Computed values

the aqueous-phase Si–N bond cleavage of Si(OSiH3)2(NH2)–NHSiH3 (silicon oxynitride cluster) by OH⁻ in the presence of N(CH3)4⁺ (with 3 extra water molecules treated explicitly, 1 mol L⁻¹ preassembled etchant, via an associative pathway) was studied in ωB97M-V/C-PCM//B3LYP-D4 (remark: this method missed its lab check), where its ΔG_RC relative to isolated reactants (T = 25 °C) equals 30.8 kJ mol⁻¹, its Gibbs energy of activation Δ‡G for TS1 measured from the isolated reactants (formation of the Si-O bond, 25 °C) equals 45.6 kJ mol⁻¹, its relative Gibbs energy of the intermediate adduct (25 °C, separated reactants taken as zero) equals -1.8 kJ mol⁻¹, its ΔG(TS2, Si–N cleavage + 2 H transfers) vs. separated reactants at 25 °C equals 26.4 kJ mol⁻¹ and its ΔG of the product complex vs. separated reactants (25 °C) equals -41.0 kJ mol⁻¹.